At the DFT-r2SCAN level, MgZnNa4Si2Se8 [Amm2] shows an electron effective mass of 0.24 m_e.

According to DFT-r2SCAN, Pb3Cd2S5 [I4/mmm] ((100) biaxial strain, ε = +0.75%) has an electron effective mass of 0.27 m_e.